A Fe substitutional on Si in 4H-SiC (4H polytype, charge +1, spin 3/2, on the hexagonal site of Si, about C3v symmetry, nucleus: C with 3 Si at 1.89 to 1.91 Å and 1 Fe at 1.95 Å, 1.95 Å from the atom with the most spin, mean of 3 alike) was studied in r2SCAN on HSE06 geometries (remark: the ground state is unsure; in a test radical the isotropic part was over 25% off the all-electron value), where its ¹³C Fermi contact term a equals -6.24 MHz and its axial component b of the carbon-13 hyperfine tensor (A∥ = a + 2b) equals -2.90 MHz.

Within r2SCAN on HSE06 geometries, Al at a substitutional site in C (space group #227) (charge 0, spin 1/2, about C3v symmetry, nucleus: C with 4 C at 1.52 to 1.56 Å, 4.17 Å from the atom with the most spin, mean of 3 alike) (remark: in a test radical the isotropic part was over 25% off the all-electron value) is found to have a ¹³C Fermi contact term a of 1.47 MHz and an axial component b of the carbon-13 hyperfine tensor (A∥ = a + 2b) of 2.08 MHz.